First-principles data

1. tetragonal BaCu₂O (P4/nmm, no. 129): r2SCAN ρ 6.62 g cm⁻³, energy relative to competing phases 245 meV/atom, energy of cohesion 4.30 eV atom⁻¹, DOS at E_F 0.22 per eV per atom
2. monoclinic Na₂MgSiS₄ (Pc, no. 7): r2SCAN+rVV10 rigidity modulus 16 GPa, modulus of elasticity in tension 40 GPa
3. pyrite-type MgSe2 (Pa-3): r2SCAN with the gap of HSE06, with independent particles 193 nm k value of the film 1.40, thin-film refractive index (n) at λ = 193 nm 2.98
4. orthorhombic KInGe₃Si₂ (Cmc2₁, no. 36): r2SCAN E_f -0.06 eV atom⁻¹
5. rhombohedral SrCd(CN₂)₂ (R3̄m, no. 166), wavelength: 248, thickness: 2000, diameter: 50, bias: 3, gap: HSE06, bands: semilocal: a photodiode's simulation (drift-diffusion, with HSE06's gap and AMSET on r2SCAN's bands) photodiode 3 dB bandwidth 1.07 GHz, quantum efficiency at a wavelength of 248 nm 100 %, bandwidth-efficiency product (BEP) 1.07 GHz, saturation photocurrent per unit area 90.6 A/cm²
6. B20 CoGe (P2₁3, no. 198): Meep, on r2SCAN image contrast of the mask's dense lines 92.4 %, mask ΔBF between two pitches 7.2 nm
7. tetragonal Ba₂CuO₄ (I4/mmm, no. 139): r2SCAN magnetization M 0.00 Bohr magnetons per atom
8. orthorhombic InWO₄ (Cmmm, no. 65): r2SCAN+U volume 12.1 Å³/atom
9. tetragonal CaPt₃Si (P4mm, no. 99): r2SCAN ρ 12.15 g cm⁻³, energy relative to competing phases -23 meV/atom, energy of cohesion 5.77 eV atom⁻¹, DOS at E_F 0.19 per eV per atom
10. Ni2Pd3 (P4/nmm): r2SCAN magnetization M 0.54 Bohr magnetons per atom
11. rhombohedral ScSbTe₃ (R3̄, no. 148): r2SCAN+D4 K_0 49 GPa
12. triclinic Fe₂TaO₅ (P1̄, no. 2): r2SCAN+U rigidity modulus 67 GPa, modulus of elasticity in tension 177 GPa
13. tetragonal Mo₃Re₂Si₃ (I4/m, no. 87): r2SCAN ρ 11.13 g cm⁻³, energy relative to competing phases 63 meV/atom, energy of cohesion 6.03 eV atom⁻¹, DOS at E_F 0.81 per eV per atom
14. orthorhombic Zr₃S₄ (Cmmm, no. 65): r2SCAN, with independent particles 365 nm k value of the film 1.00, thin-film refractive index (n) at λ = 365 nm 1.93
15. monoclinic CsLiBe₂I₃BrCl₂ (C2, no. 5): G₀W₀@r2SCAN lowest direct QP gap from one-shot GW starting from r2SCAN 6.79 eV, difference between the direct and fundamental band gaps (G0W0 from r2SCAN) 0.15 eV
16. orthorhombic AgScHfO₄ (Pnma, no. 62): r2SCAN volume 12.4 Å³/atom